DFT results

[r2SCAN meta-GGA] BeLuRbF6 (P2_1/m, no. 11), absolute temperature 600 K: lattice thermal conductivity along the a axis within a single 100 nm grain = 1.1 W/mK, lattice thermal conductivity along the b axis within a single 100 nm grain = 1.5 W/mK, lattice contribution to the thermal conductivity along c within one grain of size 100 nm = 1.1 W/mK
[r2SCAN+SOC] LiBa2GaS4 (P21/m), electrons: (PF/τ)_max (300 K) = 3.1 ×10¹⁰ W/(m K² s), (PF/τ)_max (600 K) = 8.8 ×10¹⁰ W/(m K² s), (PF/τ)_max (900 K) = 18 ×10¹⁰ W/(m K² s)
[HSE06 hybrid DFT] ZnCa2SrF8 (P2/m, no. 10): high-frequency relative permittivity = 2.19, index of refraction (n) = 1.48, linear birefringence = 0.013, reflectivity below the band gap = 0.038, electronic part of the polarisability (αel) = 10.9 Å³ per formula unit
[r2SCAN+U] V2Si2O7 (Fd-3m, no. 227), absolute temperature 300 K: frequency ω at which the normalized cumulative κL of 100 nm grains reaches 50% = 198 cm-1, frequency ω at which the normalized cumulative κL of 100 nm grains reaches 90% = 616 cm-1
[HSE06+SOC] Zn2MgTe3 (Cc, no. 9), electron carriers: Seebeck coefficient S at T = 600 K and doping concentration 1e+18 cm⁻³ = -340 μV K⁻¹, Seebeck coefficient S at T = 600 K and doping concentration 1e+19 cm⁻³ = -161 μV K⁻¹, Seebeck coefficient S at T = 600 K and doping concentration 1e+20 cm⁻³ = -92 μV K⁻¹
[r2SCAN meta-GGA] SnSr2N2 (Cmce, no. 64): phonon free energy Fph(50 K) = 42 meV/atom, phonon free energy Fph(100 K) = 39 meV/atom, phonon free energy Fph(200 K) = 23 meV/atom, phonon free energy Fph(298 K) = -3 meV/atom, phonon free energy Fph(600 K) = -123 meV/atom, phonon free energy Fph(1000 K) = -340 meV/atom
[r2SCAN+SOC] C6H4BaN2O5 (P-1), holes: Seebeck coefficient S at T = 300 K and doping concentration 1e+18 cm⁻³ = 729 μV K⁻¹, Seebeck coefficient S at T = 300 K and doping concentration 1e+19 cm⁻³ = 530 μV K⁻¹, Seebeck coefficient S at T = 300 K and doping concentration 1e+20 cm⁻³ = 332 μV K⁻¹, Seebeck coefficient S at T = 300 K and doping concentration 1e+21 cm⁻³ = 127 μV K⁻¹
[r2SCAN meta-GGA] HoRbO2 (R-3m, no. 166): Fröhlich α (electrons) = 2.59, stabilisation energy of the electron polaron = 157 meV, effective mass of the electron polaron = 1.0 mₑ, effective longitudinal optical phonon frequency = 59 meV
[r2SCAN meta-GGA] TiZn2ON2 (Cmc2_1, no. 36): single-crystal elastic constant C11 = 185 GPa, single-crystal elastic constant C12 = 82.8 GPa, single-crystal elastic constant C13 = 91.4 GPa, single-crystal elastic constant C22 = 196 GPa, single-crystal elastic constant C23 = 111 GPa, single-crystal elastic constant C33 = 258 GPa
[r2SCAN+rVV10] Pb3O2I2 (Pnma, no. 62) (remark: without LO-TO splitting): highest Γ-point phonon frequency = 471 cm-1
[r2SCAN+rVV10] PdCsTe (C2/m, no. 12), absolute temperature 300 K (remark: metallic, and in good metals electrons carry most of the heat; the lattice part leaves out scattering by electrons, so may be too high): lattice contribution to the thermal conductivity parallel to a = 0.49 W/mK, κL along b = 1.5 W/mK, lattice thermal conductivity along [001] = 0.48 W/mK
[r2SCAN meta-GGA] NaPr(SeO4)2 (P-1) (remark: without LO-TO splitting): highest Γ-point phonon frequency = 927 cm-1
[r2SCAN+SOC] Ta2Sr2O7 (Fd-3m, no. 227), electron carriers: Seebeck coefficient S at T = 600 K and doping concentration 1e+18 cm⁻³ = -677 μV K⁻¹, Seebeck coefficient S at T = 600 K and doping concentration 1e+19 cm⁻³ = -480 μV K⁻¹, Seebeck coefficient S at T = 600 K and doping concentration 1e+20 cm⁻³ = -288 μV K⁻¹, Seebeck coefficient S at T = 600 K and doping concentration 1e+21 cm⁻³ = -124 μV K⁻¹
[r2SCAN+rVV10 and r2SCAN] TmRbS2 (R-3m, no. 166): Fröhlich α (electrons) = 1.90, stabilisation energy of the electron polaron = 68 meV, effective mass of the electron polaron = 0.77 mₑ, valence-band Fröhlich constant = 2.28, polaronic binding energy of a hole = 81 meV, polaronic hole mass = 1.3 mₑ
[r2SCAN+rVV10] AlInAg2Se4 (I-4, no. 82): √⟨u_c²⟩ of Ag at 298 K = 0.200 Å, √⟨u_⊥c²⟩ of Ag at 298 K = 0.199 Å, √⟨u_c²⟩ of In at 298 K = 0.130 Å, √⟨u_⊥c²⟩ of In at 298 K = 0.132 Å, √⟨u_c²⟩ of Al at 298 K = 0.119 Å, √⟨u_⊥c²⟩ of Al at 298 K = 0.120 Å
[r2SCAN+rVV10] Al2Ba3S6 (C2/c, no. 15), absolute temperature 300 K: median mean free path of heat carriers = 19 nm, median phonon group velocity (heat-carrying modes) = 2.0 km s⁻¹, thermal-conductivity-weighted median phonon lifetime = 8.5 ps